When the (11-20) facet of SnGe₄S₂Se₃ (R3m) (film 3.9 angstroms in thickness) is calculated with PBEsol, the surface energy is 0.2 J/m².
We ran r2SCAN+SOC on the (101) facet of Sc₅ZrIn₄ (P4/mmm) (film 9.7 angstroms in thickness) (remark: doubtful: it includes the strain energy of another functional's geometry) and found that its surface energy is 1.4 J/m².
When the (110) facet of TiNb₂V (F-43m) (film 9.0 angstroms in thickness) is calculated with BEEF-vdW (remark: doubtful: it includes the strain energy of another functional's geometry), the surface energy is 2.1 J/m².
When the (10-11) facet of V₅Co₈ (R-3m) (film 11.8 angstroms in thickness) is calculated with BEEF-vdW (remark: doubtful: it includes the strain energy of another functional's geometry), the surface energy is 2.7 J/m².
We ran HSE12s on the (100) facet of Hf₂RuSi₂ (P4/mbm) (film 15.6 angstroms in thickness) (remark: doubtful: it includes the strain energy of another functional's geometry) and found that its surface energy is 2.6 J/m².
When the (10-11) surface of Hf6Zn7 (R-3m) (8.8 Å film) is calculated with SevenNet-0 (machine-learned potential), the surface energy is 1.6 J/m².
When the (110) surface of Fe4PdNi5 (Pmmm) (6.1 Å film) is calculated with SevenNet-l3i5 (machine-learned potential), the surface energy is 1.9 J/m².
We ran MS-B86bl on the (110) surface of Zr3Au (P4/mmm) (6.8 Å film) (remark: doubtful: it includes the strain energy of another functional's geometry) and found that its surface energy is 1.6 J/m².
When the (110) facet of VNi (P4/mmm) (film 5.3 angstroms in thickness) is calculated with PBEsol, the surface energy is 2.9 J/m².
We ran HSE06 on the (0001) facet of CaAu₃Zn₃ (P6₃/m) (film 6.3 angstroms in thickness) (remark: doubtful: it includes the strain energy of another functional's geometry) and found that its surface energy is 0.9 J/m².
We ran PBEsol on the (100) facet of AgCd₂AlS₄ (I-42m) (film 5.7 angstroms in thickness) and found that its surface energy is 0.7 J/m².
We ran SevenNet-l3i5 (machine-learned potential) on the (110) facet of Mg₂Sc₂Pd (I4/mmm) (film 6.9 angstroms in thickness) and found that its surface energy is 0.7 J/m².
When the (110) facet of TiV₂Ru (F-43m) (film 10.6 angstroms in thickness) is calculated with PBEsol, the surface energy is 2.7 J/m².
We ran PBEsol on the (100) facet of Zn₅S₃Se₂ (Imm2) (film 7.7 angstroms in thickness) and found that its surface energy is 0.5 J/m².
We ran LDA on the (110) facet of BeH₂ (beryllium hydride) (I-42d) (film 11.1 angstroms in thickness) (remark: doubtful: it includes the strain energy of another functional's geometry) and found that its surface energy is 1.1 J/m².
When the (010) surface of HfIn2 (Cmmm) (6.7 Å film) is calculated with r2SCAN, the surface energy is 1.2 J/m².
When the (100) facet of Mn₃Ga₂Al₂ (C2/m) (film 8.1 angstroms in thickness) is calculated with SevenNet-l3i5 (machine-learned potential), the surface energy is 1.1 J/m².
We ran SG4 on the (101) facet of Ta₅W₄Cu (P4/mmm) (film 12.6 angstroms in thickness) (remark: doubtful: it includes the strain energy of another functional's geometry) and found that its surface energy is 3.6 J/m².
We ran HISS on the (11-20) surface of Nb4AlSiC2 (P-6m2) (4.7 Å film) (remark: doubtful: it includes the strain energy of another functional's geometry) and found that its surface energy is 2.7 J/m².
We ran r2SCAN+SOC on the (11-20) facet of CdGaSbSe (R3m) (film 6.5 angstroms in thickness) (remark: doubtful: it includes the strain energy of another functional's geometry) and found that its surface energy is 0.5 J/m².
We ran BEEF-vdW on the (100) facet of phi-AgIn₂ (I4/mcm) (film 6.8 angstroms in thickness) (remark: doubtful: it includes the strain energy of another functional's geometry) and found that its surface energy is 0.5 J/m².
We ran PET-OMat-S (machine-learned potential) on the (100) surface of HfPd5Cu2 (I4/mmm) (10.0 Å film) and found that its surface energy is 1.7 J/m².
We ran PET-OMat-S (machine-learned potential) on the (100) facet of CaIrNiP₂ (I-4m2) (film 3.9 angstroms in thickness) and found that its surface energy is 0.9 J/m².
When the (110) facet of Y₂CoZn (Fm-3m) (film 4.8 angstroms in thickness) is calculated with HSE06 (remark: doubtful: it includes the strain energy of another functional's geometry), the surface energy is 1.0 J/m².